| crystal | symmetry | theory | remark | formation energy [eV per atom] |
|---|---|---|---|---|
| ordered Cu2HgSn0.5Ge0.5Te4 | Amm2 | r²SCAN | doubtful: it includes the strain energy of another functional's geometry | -0.17 |
| Al2Zr2Se3S3 | Pm | r²SCAN | - | -1.24 |
| Cu2NiCo2 | R-3m | r2SCAN-L | doubtful: it includes the strain energy of another functional's geometry | 0.07 |
| MoY6O12 | R-3 | rMS-RPBEl | doubtful: it includes the strain energy of another functional's geometry | -3.16 |
| FeYC2 | Cc | r²SCAN | - | -0.29 |
| InSbSe3 | Cmc21 | r2SCAN+D3(BJ) | - | -0.47 |
| SnZnBeGeP4 | Aem2 | HSE06 | - | -0.22 |
| Ti5Ir | C2/m | vdW-DF | doubtful: it includes the strain energy of another functional's geometry | -0.35 |
| W3B4 | Immm | RPA@r2SCAN | - | -0.24 |
| TiNb5Si3 | R3 | PBEsol | - | -0.11 |
| Au2Ni | Cmcm | SCAN | - | 0.08 |
| NbAu3Te4 | Imm2 | PBEsol | - | -0.08 |
| AlCuOTe | P4/nmm | BEEF-vdW | - | -0.98 |
| Ni2PdAuSn2 | P4/nmm | r²SCAN | - | -0.15 |
| MoTiN2 | P-3m1 | PBEsol | - | -1.20 |
| V4W3 | I4/mmm | PET-OMat-S (machine-learned potential) | - | -0.05 |
| Li8Se3SO16 | P2 | LDA | - | -1.71 |
| sodium lanthanum titanate (NaLaTi2O6) | R3 | HSE06 | doubtful: it includes the strain energy of another functional's geometry | -3.22 |
| ordered Al0.5Ga0.5P0.75As0.25 | P3m1 | vdW-DF-cx | doubtful: it includes the strain energy of another functional's geometry | -0.45 |
| LaAuSb | P63/mmc | mBEEF | doubtful: it includes the strain energy of another functional's geometry | -1.17 |
| AlTi3Pt3Co | C222 | MACE-MPA-0 (machine-learned potential) | - | -0.76 |
| ordered Na0.5Li0.5TaS2 | P-3m1 | r²SCAN | - | -1.43 |
| A15 PtV3 | - | r²SCAN | - | -0.49 |
| Hf3TiS4Se4 | P-3m1 | r2SCAN+D3(BJ) | - | -1.66 |